Calculated properties

[r2SCAN's bands fitted to HSE06's (with spin-orbit coupling)] Ag2MgGeS4 [I-42m], temperature: 900, bands: hse06, carriers: holes, doping: 19: band gap of the bands used, in HSE06 with spin-orbit coupling = 1.99 eV
[r2SCAN with independent particles and HSE06's gap, where absorption reaches 1 per μm] Ga3Ge2As3H4Cl4 [P3m1]: photon energy at which absorption reaches 1 per μm = 1.64 eV
[r2SCAN] CoRhSi4 [I4_1/amd]: density = 5.56 g/cm³, energy above competing phases = 37 meV/atom, cohesive energy = 5.25 eV/atom, states at Fermi level = 0.30 per eV per atom
[r2SCAN] BaAgSb [P6_3/mmc], (0001) face: surface energy = 0.74 J/m2
[phonons alone in PBEsol, with the spins held in order, at 300 K] Fe2CoRh [P4/mmm]: phonon-limited resistivity at 300 K = 3.91 μΩ cm, phonon-limited mean free path of electrons at 300 K = 52.9 nm
[r2SCAN with independent particles and HSE06's gap, at long wavelengths] Pb6Lu2O9 [Cccm]: long-wave birefringence by independent particles = 0.085, long-wave refractive index by independent particles = 2.30
[r2SCAN+U] Bi2CoCrO6 [R3]: shear modulus = 78 GPa, Young's modulus = 198 GPa
[r2SCAN+rVV10] PdO2 (palladium(IV) oxide) [Pbcn]: formation energy = -0.48 eV/atom